Calculated properties

- reaction tmm* → CH2C(CH)CH2* + H* on Al-terminated Ni2Al3(10-11), tmm: trimethylenemethane: harmonic transition-state theory on rev-vdW-DF2 (remark: this method missed its lab check on barriers) log10 of the forward rate coefficient in s⁻¹ at 200 °C -5.5, log10 of the forward rate coefficient in s⁻¹ at 300 °C -2.3, log10 of the forward rate coefficient in s⁻¹ at 400 °C 0.1, log10 of the reverse rate coefficient in s⁻¹ per surface site at 300 °C, for unit coverages of the reacting species -0.8
- ordered Hf0.5Zr0.5O2 (space group No. 7), W_Hf–v_Zr pair, polar orthorhombic phase, Hf and Zr in alternate (001) planes, charge -1, spin 1/2, about C1 symmetry, nucleus: Zr with 7 O at 2.04 to 2.31 Å, 3.22 Å from the atom with the most spin: r2SCAN on HSE06 geometries (remark: this charge is never the stable one; the isotropic part is numerically unsure by about 3 MHz; the isotropic part lacks core polarization; in a test radical the isotropic part was over 25% off the all-electron value) a_iso(⁹¹Zr) 1.99 MHz
- tetragonal SrTiO3 (space group I4/mcm), Cd on Ti's site, charge -2, atom: O with 1 Ti at 1.81 Å, 1 Cd at 2.16 Å and 4 Sr at 2.51 to 3.11 Å, 2.2 Å from the defect: r2SCAN net Bader charge on O in the ground state -1.26 e, shift in the QTAIM atomic charge of O from its value in the defect-free crystal 0.05 e
- Ir(111), with a quarter layer of O in fcc hollows (2×2), Cl atom (in Cl4Mo; bonded to Mo, and to Ir of the surface; Cl-Mo 2.50 Å, Cl-surface Ir 2.40 Å; one of 2 alike) of reacted MoCl5 (split into Cl4Mo (on Ir and O) and Cl (on Ir)), coverage 0.98 per nm²: r2SCAN ΔSCF on r2SCAN+rVV10 geometries (remark: its lab check passed, but had no case like this; other products may be lower) Cl 2p3/2 binding energy (referenced to the Fermi level, calibrated to one measured line) 198.07 eV
- reaction HI* + O* → OH* + I* on Si-terminated ZrSi2(021) (axes c < a < b): RPBE//rev-vdW-DF2 ΔE‡ from the separately adsorbed reactants 0.21 eV
- Ta at the fcc Cu Σ17(410)[001] symmetric tilt grain boundary, A = 0.79 nm² per solute: RPBE (remark: only its sign in r2SCAN was checked against measurements) Rice-Wang change in cleavage work per impurity atom (negative when embrittling), impurity left in place on cleavage 1.56 eV
- rearranged form of amorphous Al2O3 with F, one impact of a neutral 5 eV H atom, incident along the normal, aimed at a point 0.1 Å from the highest Al atom, on a line that passes 0.84 Å from F 1.3 Å above the top and 0.10 Å from Al at the top, slab at 0 K, at the moment of the greatest force on the projectile: r2SCAN molecular dynamics (remark: one trajectory, not a mean; a learned potential made the glass) projectile force F_proj 8.7 eV/Å, distance from the impinging particle to its closest aluminum neighbor 1.32 Å, projectile depth coordinate measured from the host's highest atom (positive into the solid) -1.19 Å, projectile's kinetic energy 2.31 eV
- surface reaction (CH3)3CNH2(ads) → (CH3)3CNH(ads) + H(ads) on Mo(110) precovered with 2.3 ethylcyclopentadienyl groups per nm², A = 1.75 nm²: harmonic transition-state theory on rev-vdW-DF2 (remark: this method missed its lab check on clean surfaces' barriers; any barrier to entering the layer is left out; may be too fast, as any rise to the separated fragments isn't counted) common logarithm of the reaction probability per surface collision from the gas phase at 300 °C, layer blocking not included -4.3
- otherwise H-terminated Si(110), band of the umbrella of GeH3 bonded to Si (mixed with the umbrella of GeH3 bonded to Ge; one mode per cell) at the reacting site after the step Ge2H6(g) → GeH3* + GeH3* (at two bonded surface atoms (bare Si and bare Ge)), simulation cell of 1.3 nm²: r2SCAN+rVV10 (remark: the product may have lower forms) weight of the assigned motion in the band 68 %
- perovskite CaTiO3:Sc,Ta (1 Sc_Ti + 1 Ta_Ti per 8 f.u.), lowest-energy configuration found, zero stress, space group P1, pseudocubic axes a ≤ b ≤ c, single-domain response at 0 K and constant strain: LDA (remark: the same calculation in r2SCAN+rVV10 missed its lab check; functionals disagree on how polar it is; the cell is polar, so this may be a frozen ferroelectric's response; r2SCAN+rVV10 overestimates undoped CaTiO3's permittivity) a-axis large-signal dielectric constant κ for a ±1 MV/cm field swing 112, ΔP_a at E = 1 MV/cm (stiffer polarity) 8.48 μC/cm², stored energy density at 1 MV/cm along a (stiffer field polarity) 3.84 J/cm³, induced dipole moment per unit volume along a at 1 MV/cm (softer bias polarity) 11.14 μC/cm², energy storage density at 1 MV/cm along the a axis, in the softer sense 4.39 J/cm³
- V_O–S pair near the monoclinic HfO2(001)/amorphous SiO2 heterointerface, z = 0.2 Å into m-HfO2, with z = 0 at interface 1: r2SCAN (remark: one site in one model; the defect moves or rebonds away from this site; not checked against measurements) passivation reaction energy (negative if exothermic) exchanging atoms with orthorhombic S8 (Fermi level at mid-gap of monoclinic HfO2) -0.04 eV, passivation reaction energy (negative if exothermic) from H2S, releasing H2 (Fermi level at mid-gap of monoclinic HfO2) 0.24 eV
- 4H-SiC, Mg_Si–Ti_Si pair, first defect on the hexagonal (h) and second on the cubic (k) Si site, net magnetic moment 3 μB when the charge is +1 and 2 μB when it is 0: r2SCAN (remark: the spin is unsure; the pair isn't bound at some charges; one charge would lose its carrier to a band; such values missed their lab check) reorganization energy in charge state +1, from the optimized geometry of charge state 0 0.19 eV, Huang-Rhys parameter for charge state +1, from the relaxed geometry of charge state 0 2.8, effective mode energy in charge state +1, one-dimensional +1/0 configuration coordinate 49 meV, reorganization energy in charge state 0, from the optimized geometry of charge state +1 0.22 eV, Huang-Rhys parameter for charge state 0, from the relaxed geometry of charge state +1 3.1, effective mode energy in charge state 0, one-dimensional +1/0 configuration coordinate 54 meV
- amorphous Ga-Zn oxide (Ga:Zn = 5:1), Ga atom (neighbours O at 1.92, 1.94, 2.01 and 2.11 Å; H at 1.71 Å; nearest metal Ga at 2.85 Å; 1.71 Å from the defect) at interstitial H (charge -1; as H on metal; nearest metals Ga at 1.7 Å, Zn at 1.7 Å, Ga at 3.0 Å, Ga at 3.1 Å and Ga at 3.2 Å): HSE06 on r2SCAN geometries (remark: such values missed their lab check; a learned potential made the glass; usually not the lowest form at this charge; includes a lasting rearrangement of the glass) C_Q (e²qQ/h) of ⁷¹Ga 16.7 MHz, asymmetry parameter η of the electric field gradient tensor 0.63
- Si vacancy near the Al2O3/4H-SiC(0001) interface, 5.9 Å from interface 1 toward the 4H-SiC bulk, Si face (0001) of 4H-SiC in contact with Al2O3, C-coordinated site, CN = 4: r2SCAN (remark: one site in one model; the same calculation in HSE06 missed its lab check) effective electron correlation energy, U_eff, of the defect in charge state -2 0.32 eV, effective electron correlation energy, U_eff, of the defect in charge state -3 0.47 eV
- cubic ordered Mg0.25Zn0.75Se (space group No. 215), point defect N_i, ordered phase of the alloy: DD-RSH-CAM (remark: a lower state may be missing; this method missed its lab check) trap level E_t − E_v (+/0) 1.07 eV, trap depth E_c − E_t (+/0) 2.30 eV, trap level E_t − E_v (0/−) 2.28 eV, trap depth E_c − E_t (0/−) 1.09 eV
- cubic BN, point defect Cr_B, net spin moment: 2 μB for charge +1, 3 μB for charge 0: HSE06 (remark: the carrier changes its orbital on the way; from an extrapolated curve; such barriers missed their lab check, and real ones can be far lower) classical electron-capture energy barrier from the crossing of the configuration-coordinate curves, initial charge +1 2.11 eV
- I-adsorbed Ru(0001) (θ = 4.0 I/nm², initially adsorbate-free surface), cell area 0.76 nm²: r2SCAN+rVV10 mean QTAIM charge of added iodine bonded to 3 neighbouring Ru in an fcc hollow -0.23 e, avg. I-Ru bond length (fcc hollow, added I bonded to 3 Ru) 2.736 Å
- diffusion of the interstitial C along the coherent interface of C54 TiSi2(001) with O-terminated α-quartz SiO2(0001), surface cells 1:1, twist θ = 0.1°, ε(SiO2) = -2.9% and -3.4%, a < b < c: RPBE (remark: the same calculation in r2SCAN missed its lab check; an idealized interface) ΔE_m ([110]) 1.94 eV, E_a for in-plane migration perpendicular to [110] 1.94 eV, lowest-direction migration energy relative to bulk 1.10 eV, migration barrier in the easiest direction minus the bulk's, plus the segregation energy -0.66 eV
- a-In–Ga–Zn–O with cation ratio In:Ga:Zn = 3:1:1, Zn atom (bonded to 4 O; 2.37 Å from the defect) at interstitial H (charge +1; as a hydroxyl; nearest metals Zn at 2.4 Å, Zn at 2.4 Å, In at 2.7 Å, In at 2.9 Å and Ga at 3.0 Å): r2SCAN (remark: such values missed their lab check; a learned potential made the glass) ⁶⁷Zn quadrupolar coupling constant C_Q 6.9 MHz, asymmetry parameter η of the electric field gradient tensor 0.68
- an extra W atom in amorphous LaAlO3, charge +6, Fermi level at mid-gap, mean over cells' lowest sites: DD-PBE0 on r2SCAN geometries (remark: not checked against measurements; a learned potential made the glass) E_sol vs. isolated W atom -6.64 eV
- (111) superlattice composed of the perovskites SrZrO3 and BaZrO3, 1 and 1 cation planes in turn, stress-free, space group Pmn21: r2SCAN+rVV10 (remark: not checked against measurements) maximum O displacement from the ideal position 0.43 Å
- rutile GeO2 (space group No. 136), Al_Ge–Ga_Ge pair, charge 0, spin 1, about Cs symmetry, nucleus: Al with 6 O at 1.84 to 2.00 Å, part of the defect, 2.0 Å from the atom with the most spin: HSE06 (remark: the isotropic part lacks core polarization) isotropic ²⁷Al HFCC -7.37 MHz, ²⁷Al anisotropic hyperfine constant b (A∥ = a + 2b) 0.52 MHz
- Ta(CH3)3(NH2)Cl2* → Ta(CH3)3(NH)Cl2* + H* on the N-terminated ε-TaN(10-11) surface: harmonic transition-state theory on optB88-vdW//rev-vdW-DF2 (remark: the same calculation in rev-vdW-DF2 missed its lab check on barriers; a bond is so stretched that an adsorbate may be little more than its pieces; a pose with a barely broken bond is lower) log10 of the forward rate coefficient in s⁻¹ at 200 °C -7.0, log10 of the forward rate coefficient in s⁻¹ at 300 °C -3.4, log10 of the forward rate coefficient in s⁻¹ at 400 °C -0.8
- a-In–Ga–Zn–O with cation ratio In:Ga:Zn = 1:4:1, O atom (bonded to 1 In, 2 Ga and 1 Zn; 3.58 Å from the defect) at an O vacancy (charge +2; the missing O was bonded to 2 In and 1 Ga; nearest metals In at 2.3 Å, Ga at 2.7 Å, In at 2.8 Å, Ga at 3.1 Å and Ga at 3.3 Å): r2SCAN (remark: such values missed their lab check; a learned potential made the glass) electric quadrupole coupling constant C_Q of the O-17 nucleus -4.44 MHz, asymmetry parameter η of the electric field gradient tensor 0.15